Computed values

Formula & Space group & Case & Theory & Remark & Isotropic component of the ¹⁷⁷Hf hyperfine tensor [MHz] & Dipolar ¹⁷⁷Hf hyperfine coupling constant T (A∥ = a$_{iso}$ + 2T) [MHz] \\
\hline
monoclinic HfO$_2$ & #14 & zirconium-nitrogen pair (Zr$_{Hf}$–N$_{i}$), charge +2, spin 1/2, about C1 symmetry, nucleus: Hf with 7 O at 2.03 to 2.43 Å, 3.28 Å from the atom with the most spin & PBEsol on HSE06 geometries & the isotropic part lacks core polarization & 13.3 & 1.46 \\